First-principles data

## Ag2GeSn (P4/mmm, #123)
DFT-PBEsol results
remark: without LO-TO splitting
highest zone-center phonon: 138 cm⁻¹

## Ag2GeS2Te2Zn (Fmm2, #42)
PET-OMAD-S (machine-learned potential) results
remark: without LO-TO splitting
highest zone-center phonon: 308 cm⁻¹

## GeO8Sn3 (P-4m2, #115), external pressure of 2.5 GPa
rigid-ion Morse (force field) results
remark: without LO-TO splitting
highest zone-center phonon: 848 cm⁻¹

## CuGaIrPd (F-43m, #216)
DFT-PBEsol results
remark: without LO-TO splitting
highest zone-center phonon: 217 cm⁻¹

## Cu3Ni2Pt (P-6m2, #187)
DFT-HSE06 results
remark: without LO-TO splitting
highest zone-center phonon: 261 cm⁻¹

## AlGeTe3 (P-31m), on the lattice of AlSiTe3
DFT (LDA) results
remark: without LO-TO splitting
highest zone-center phonon: 304 cm⁻¹

## Ba2AuN (R-3m)
DFT-PBEsol results
remark: without LO-TO splitting
highest zone-center phonon: 338 cm⁻¹

## AlF4Tl (P4/mmm, #123)
DFT-HSE06 results
remark: without LO-TO splitting
highest zone-center phonon: 636 cm⁻¹

## BNbO4 (F-43m, #216)
DFT-PBEsol results
remark: without LO-TO splitting
highest zone-center phonon: 1120 cm⁻¹

## BAl3P3As (P3m1)
GFN1-xTB (tight binding) results
remark: without LO-TO splitting
highest zone-center phonon: 640 cm⁻¹

## Mn6SSe2Te3 (Pm, #6)
MACE-MPA-0 (machine-learned potential) results
remark: not the ground state; without LO-TO splitting
highest zone-center phonon: 246 cm⁻¹

## SrZnSi2N4 (I-4)
DFT-PBEsol results
remark: without LO-TO splitting
highest zone-center phonon: 889 cm⁻¹

## AlInRaTe4 (I222, #23), [100] axis strained uniaxially by +1.2%
PET-MAD-S 1.6 (machine-learned potential) results
remark: without LO-TO splitting
highest zone-center phonon: 301 cm⁻¹

## AgCoIrNi (Pmm2, #25), at the lattice parameters of CoNiAgCu
DFT-r2SCAN results
remark: without LO-TO splitting
highest zone-center phonon: 309 cm⁻¹

## AlInN4Sc2 (P2/m, #10)
DFT-PBEsol results
remark: without LO-TO splitting
highest zone-center phonon: 677 cm⁻¹

## In2GeS (R-3m)
DFT-HSE06 results
remark: without LO-TO splitting
highest zone-center phonon: 160 cm⁻¹

## CdO6Sn2Zn (R3, #146), at the lattice parameters of CoZnSn2O6
DFT-HSE06 results
remark: without LO-TO splitting
highest zone-center phonon: 695 cm⁻¹

## CdCu2SSe3Si (Cm, #8), [100] axis strained uniaxially by -1.6%
DFT-HSE06 results
remark: without LO-TO splitting
highest zone-center phonon: 482 cm⁻¹

## AgO2Sr (P4/mmm, #123), [001] axis strained uniaxially by +0.8%
BEEF-vdW results
remark: without LO-TO splitting
highest zone-center phonon: 513 cm⁻¹

## C3Ge2Si5 (I-4m2, #119)
PET-OMat-S (machine-learned potential) results
remark: without LO-TO splitting
highest zone-center phonon: 686 cm⁻¹

## Ga3HfZn3 (R-3m, #166)
PET-MAD-S 1.6 (machine-learned potential) results
remark: without LO-TO splitting
highest zone-center phonon: 231 cm⁻¹

## MgO8Sc4Zn (R3m, #160)
DFT-r2SCAN results
remark: without LO-TO splitting
highest zone-center phonon: 683 cm⁻¹

## AlCuSe2 (Pm, #6), external pressure of 0.5 GPa
rVV10 results
remark: without LO-TO splitting
highest zone-center phonon: 354 cm⁻¹

## BiI6InRb2 (R3, #146), external pressure of 2 GPa
DFT-r2SCAN results
remark: doubtful; without LO-TO splitting
highest zone-center phonon: 126 cm⁻¹

## InP2Rb3 (Ibam, #72)
DFT-r2SCAN results
remark: without LO-TO splitting
highest zone-center phonon: 266 cm⁻¹

## AsNa2O4Y (P2/m, #10)
SevenNet-l3i5 (machine-learned potential) results
remark: without LO-TO splitting
highest zone-center phonon: 490 cm⁻¹

## HfZrN2 (P-3m1)
SevenNet-0 (machine-learned potential) results
remark: without LO-TO splitting
highest zone-center phonon: 622 cm⁻¹

## CaSi3Zn4 (P4/mmm, #123)
DFT-PBEsol results
remark: without LO-TO splitting
highest zone-center phonon: 436 cm⁻¹

## HfO4Pb2 (P4_2/mbc, #135)
DFT-PBEsol results
remark: without LO-TO splitting
highest zone-center phonon: 637 cm⁻¹

## LaLuPt2 (Amm2, #38)
DFT-PBEsol results
remark: without LO-TO splitting
highest zone-center phonon: 139 cm⁻¹

## K2Li2SeTe (P4mm, #99), [110] axis strained uniaxially by +2.4%
r²SCAN+D3(BJ) results
remark: without LO-TO splitting
highest zone-center phonon: 353 cm⁻¹

## MgO3Sn (P2_1/m, #11), [010] axis strained uniaxially by -0.8%
DFT-r2SCAN results
remark: without LO-TO splitting
highest zone-center phonon: 726 cm⁻¹